1. Cd4ZnS4Se (010) (Imm2), 4.1 Å film: HSE06 hybrid DFT calculated smallest direct gap 2.931 eV
2. Na2SrSnCl6 (R3), neutral Sr-on-Na antisite (site 1 of 2), 30-atom cell: GGA-PBEsol total spin magnetic moment of the cell 1 μ_B, largest local magnetic moment (spin contribution) 0.361 μ_B
3. Y2GeMoO8 (I-4): GGA-PBEsol formation energy from the elements -2.74 eV atom⁻¹
4. IrPt2, (10-10) film, about 12 Å thick ({211} on the underlying cubic axes), with Ni for the outermost Pt: GGA-PBEsol density of electronic states g(E) within roughly 0.2 eV on either side of the Fermi level 1.539 states/eV per atom, spin polarization around the Fermi energy -9.69 %, largest local magnetic moment (spin contribution) 0.709 μ_B
5. VMnRuZn (F-43m), aluminum-on-zinc substitution (Al_Zn), 1 in 8: GGA-PBEsol (remark: doubtful) ΔE_sub -1.23 eV
6. Ca2VO4, (010)-oriented film, about 14 Å thick (on the ordered crystal's own axes): r2SCAN meta-GGA ionisation energy 2.88 eV
7. W: PET-MAD-S 1.6 (machine-learned potential) compression modulus 234 GPa; vs expt.: bulk modulus = 323.2 GPa (298 K, isothermal)
8. Au2Si (Fm-3m), indium-on-silicon substitution (In_Si), 1 in 16: OFR2 density of electronic states g(E) within roughly 0.4 eV on either side of the Fermi level 0.368 states/eV per atom